DFT results

* OSG (SiCOH) with two methyl groups per three Si atoms (modeled as Si27C18O45H54), reaction Si-CH3 + NH3 → Si-NH2 + CH4 of one molecule with one Si-CH3 bond, site selected as typical, Si–C distance 1.83 Å, first shell of 3 O and 1 C for the attacked Si, 3 H and 1 Si for the leaving C, Si–C–neighbor angles 108°, 111°, 113°: transition-state theory on r2SCAN+rVV10 (remark: not checked against measurements; the glass is a bond-switching model; no tunnelling or back reaction) log10 of the pre-exponential factor in s⁻¹ at 25 °C, including the zero-point contribution 14.2, intrinsic rate constant at 400 °C with the molecule in place at the bond (log10 of the value in s⁻¹) -6.2, reaction rate per bond at 400 °C in equilibrium with a gas reservoir at 1 bar (log10 of the value in s⁻¹) -11.2, log10 of the pre-exponential factor in s⁻¹ at 400 °C, including the zero-point contribution 13.0, intrinsic rate constant at 900 °C with the molecule in place at the bond (log10 of the value in s⁻¹) 1.6, reaction rate per bond at 900 °C in equilibrium with a gas reservoir at 1 bar (log10 of the value in s⁻¹) -3.9
* Si36N22C28H54 model of a-SiCN:H at 39 at% H, reaction Si-CH3 + HCl → Si-Cl + CH4 of one molecule with one Si-CH3 bond, at a representative 1.87 Å Si–C bond, with the attacked Si coordinated by 4 C, and the leaving C by 3 H and 1 Si at 111°, 111° and 112° to that bond: transition-state theory on r2SCAN+rVV10 (remark: not checked against measurements; the glass is a bond-switching model; a higher saddle may lie on the way; no tunnelling or back reaction) log10 of the pre-exponential factor in s⁻¹ at 25 °C, including the zero-point contribution 13.3, intrinsic rate constant at 400 °C with the molecule in place at the bond (log10 of the value in s⁻¹) -2.0, reaction rate per bond at 400 °C in equilibrium with a gas reservoir at 1 bar (log10 of the value in s⁻¹) -4.9, log10 of the pre-exponential factor in s⁻¹ at 400 °C, including the zero-point contribution 13.1, intrinsic rate constant at 900 °C with the molecule in place at the bond (log10 of the value in s⁻¹) 4.4, reaction rate per bond at 900 °C in equilibrium with a gas reservoir at 1 bar (log10 of the value in s⁻¹) -0.2
* low-density SiO2 glass, reaction Si-O + HF → Si-F + H-O of one molecule with one Si-O bond, at a typical Si–O–Si linkage of 146°, breaking bond 1.61 Å, target Si bonded to 4 O, leaving O to 2 Si: transition-state theory on r2SCAN+rVV10 (remark: not checked against measurements; the glass is a bond-switching model; the attacked bond doesn't fully break; no tunnelling or back reaction) log10 of the pre-exponential factor in s⁻¹ at 25 °C, including the zero-point contribution 12.8, intrinsic rate constant at 400 °C with the molecule in place at the bond (log10 of the value in s⁻¹) 2.7, reaction rate per bond at 400 °C in equilibrium with a gas reservoir at 1 bar (log10 of the value in s⁻¹) -1.3, log10 of the pre-exponential factor in s⁻¹ at 400 °C, including the zero-point contribution 12.0, intrinsic rate constant at 900 °C with the molecule in place at the bond (log10 of the value in s⁻¹) 6.4, reaction rate per bond at 900 °C in equilibrium with a gas reservoir at 1 bar (log10 of the value in s⁻¹) 1.5
* organosilicate glass (SiCOH) with one methyl group to each Si (modelled as Si22C22O33H66), reaction Si-O + H2O → Si-OH + H-O of one molecule with one Si-O bond, at one 1.63 Å bond picked as typical, with the attacked Si bonded to 3 O and 1 C, and the leaving O to 2 Si at an angle of 148° to the bond: transition-state theory on r2SCAN+rVV10 (remark: not checked against measurements; the glass is a bond-switching model; rough, as the saddle's unstable mode wasn't resolved; no tunnelling or back reaction) log10 of the pre-exponential factor in s⁻¹ at 900 °C, including the zero-point contribution 12.2
* Si28B6P4O75 model of BPSG with three B and two P for every 14 Si, reaction P-O + H2 → P-H + H-O of one molecule with one P-O bond, attack at P 4-fold coordinated by O, leaving O linked to 1 P and 1 Si with a 163° bond angle, one 1.57 Å bond chosen for low product energy: transition-state theory on r2SCAN+rVV10 (remark: not checked against measurements; the glass is a bond-switching model; the highest of 2 saddles; the H passes by way of another atom; a higher saddle may lie on the way; no tunnelling or back reaction) log10 of the pre-exponential factor in s⁻¹ at 900 °C, including the zero-point contribution 10.7
* fluorosilicate glass (SiOF) with 7% F (modelled as Si36F8O68), reaction Si-F + H2O → Si-OH + HF of one molecule with one Si-F bond, at one 1.58 Å bond picked as typical, with the attacked Si bonded to F at 1.58, O at 1.60, O at 1.61 and O at 1.61 Å, and the leaving F to 1 Si: transition-state theory on r2SCAN+rVV10 (remark: not checked against measurements; the glass is a bond-switching model; no tunnelling or back reaction) log10 of the pre-exponential factor in s⁻¹ at 25 °C, including the zero-point contribution 14.6, intrinsic rate constant at 400 °C with the molecule in place at the bond (log10 of the value in s⁻¹) 6.5, reaction rate per bond at 400 °C in equilibrium with a gas reservoir at 1 bar (log10 of the value in s⁻¹) -1.2, log10 of the pre-exponential factor in s⁻¹ at 400 °C, including the zero-point contribution 13.5, intrinsic rate constant at 900 °C with the molecule in place at the bond (log10 of the value in s⁻¹) 9.1, reaction rate per bond at 900 °C in equilibrium with a gas reservoir at 1 bar (log10 of the value in s⁻¹) 1.7
* amorphous SiC:H dielectric whose H atomic fraction is 42% (represented by Si40C44H60), reaction Si-CH3 + NH3 → Si-NH2 + CH4 of one molecule with one Si-CH3 bond, at a representative 1.89 Å Si–C bond, with the attacked Si coordinated by 4 C, and the leaving C by 3 H and 1 Si at 104°, 109° and 122° to that bond: transition-state theory on r2SCAN+rVV10 (remark: not checked against measurements; the glass is a bond-switching model; no tunnelling or back reaction) log10 of the pre-exponential factor in s⁻¹ at 900 °C, including the zero-point contribution 11.1
* amorphous Si36O75H6 cell representing SiO2 with one OH per six silicon atoms, reaction Si-O + H2O → Si-OH + H-O of one molecule with one Si-O bond, for one 1.64 Å Si–O bond chosen for its low-energy transition state, attacked Si coordinated by 4 O, leaving O by 2 Si, Si–O–Si angle 120°: transition-state theory on r2SCAN+rVV10 (remark: not checked against measurements; the glass is a bond-switching model; no tunnelling or back reaction) log10 of the pre-exponential factor in s⁻¹ at 900 °C, including the zero-point contribution 12.0
* amorphous carbon-doped silicon oxide (SiCOH) with a methyl/Si molar ratio of one third (represented by Si30C10O55H30), reaction Si-CH3 + HF → Si-F + CH4 of one molecule with one Si-CH3 bond, site selected as typical, Si–C distance 1.84 Å, first shell of 3 O and 1 C for the attacked Si, 3 H and 1 Si for the leaving C, Si–C–neighbor angles 111°, 111°, 111°: transition-state theory on r2SCAN+rVV10 (remark: not checked against measurements; the glass is a bond-switching model; no tunnelling or back reaction) log10 of the pre-exponential factor in s⁻¹ at 25 °C, including the zero-point contribution 13.2, intrinsic rate constant at 400 °C with the molecule in place at the bond (log10 of the value in s⁻¹) -2.1, reaction rate per bond at 400 °C in equilibrium with a gas reservoir at 1 bar (log10 of the value in s⁻¹) -4.6, log10 of the pre-exponential factor in s⁻¹ at 400 °C, including the zero-point contribution 12.3, intrinsic rate constant at 900 °C with the molecule in place at the bond (log10 of the value in s⁻¹) 3.7, reaction rate per bond at 900 °C in equilibrium with a gas reservoir at 1 bar (log10 of the value in s⁻¹) -0.2
* amorphous SiBCN network in which 8% of the atoms are hydrogen (simulation cell Si28B24N54C8H10), reaction Si-N + HF → Si-F + H-N of one molecule with one Si-N bond, one 1.86 Å Si-N bond singled out for a low TS, attacked Si center bearing 3 N and 1 C, outgoing N attached to 3 Si with its other bonds 107° and 119° from the one that breaks: transition-state theory on r2SCAN+rVV10 (remark: not checked against measurements; the glass is a bond-switching model; the attacked bond doesn't fully break; no tunnelling or back reaction) log10 of the pre-exponential factor in s⁻¹ at 25 °C, including the zero-point contribution 13.0, log10 of the pre-exponential factor in s⁻¹ at 400 °C, including the zero-point contribution 12.5, log10 of the pre-exponential factor in s⁻¹ at 900 °C, including the zero-point contribution 12.4
* hydrogenated amorphous silicon carbonitride (SiCN:H) with 21% H (modelled as Si46N32C26H28), reaction Si-H + NH3 → Si-NH2 + H2 of one molecule with one Si-H bond, at one 1.49 Å bond picked for a low product, with the attacked Si bonded to 1 H, 2 N and 1 C, and the leaving H to 1 Si: transition-state theory on r2SCAN+rVV10 (remark: not checked against measurements; the glass is a bond-switching model; no tunnelling or back reaction) log10 of the pre-exponential factor in s⁻¹ at 25 °C, including the zero-point contribution 13.7, log10 of the pre-exponential factor in s⁻¹ at 400 °C, including the zero-point contribution 12.4, log10 of the pre-exponential factor in s⁻¹ at 900 °C, including the zero-point contribution 12.0
* P-doped amorphous SiO2 (PSG) with eight Si atoms for every P atom (simulation cell Si32P4O74), reaction Si-O + HCl → Si-Cl + H-O of one molecule with one Si-O bond, for one 1.63 Å Si–O bond chosen for its low-energy transition state, attacked Si coordinated by 4 O, leaving O by 2 Si, Si–O–Si angle 137°: transition-state theory on r2SCAN+rVV10 (remark: not checked against measurements; the glass is a bond-switching model; the highest of 2 saddles; rough, as the saddle's unstable mode wasn't resolved; no tunnelling or back reaction) log10 of the pre-exponential factor in s⁻¹ at 25 °C, including the zero-point contribution 10.7, intrinsic rate constant at 400 °C with the molecule in place at the bond (log10 of the value in s⁻¹) 2.9, reaction rate per bond at 400 °C in equilibrium with a gas reservoir at 1 bar (log10 of the value in s⁻¹) -0.9, log10 of the pre-exponential factor in s⁻¹ at 400 °C, including the zero-point contribution 11.3, intrinsic rate constant at 900 °C with the molecule in place at the bond (log10 of the value in s⁻¹) 6.6, reaction rate per bond at 900 °C in equilibrium with a gas reservoir at 1 bar (log10 of the value in s⁻¹) 1.8
* organosilicate glass (SiCOH) with CH2 as a quarter of its bridges (modelled as Si32C16O48H32), reaction Si-O + HF → Si-F + H-O of one molecule with one Si-O bond, at one 1.63 Å bond picked as typical, with the attacked Si bonded to 4 O, and the leaving O to 2 Si at an angle of 128° to the bond: transition-state theory on r2SCAN+rVV10 (remark: not checked against measurements; the glass is a bond-switching model; no tunnelling or back reaction) log10 of the pre-exponential factor in s⁻¹ at 900 °C, including the zero-point contribution 12.3